DFT results

WRh5 [P-62m, No. 189] by DFT (PBEsol) => bulk modulus B_0 311 GPa